First-principles data

| compound | symmetry | system | method | result |
|---|---|---|---|---|
| K$_{4}$Na$_{2}$AsP | P$\bar{6}$m2 | - | SevenNet-l3i5 (machine-learned potential) | energy of formation -0.35 eV/atom |
| Ti4ZnCoN2 | Amm2 | -2.4% biaxial strain in the (010) plane | HISS | calculated band gap 0.00 eV |
| copper cadmium gallium sulfide CuCdGaS$_{3}$ | Cm | - | PET-OMAD-S (machine-learned potential) | shear modulus (Hill average) 25.94 GPa; Young's modulus (Hill average) 69.57 GPa; Poisson's ratio (Hill average) 0.341; longitudinal speed of sound in a polycrystal 4.792 km/s; transverse speed of sound in a polycrystal 2.354 km/s; elastic Debye temperature 288.9 K |
| aluminum selenide Al$_{2}$Se$_{5}$ | C2/m | - | r2SCAN+D3(BJ) | lowest optical phonon at the zone centre (negative if imaginary) -56.65 cm⁻¹ |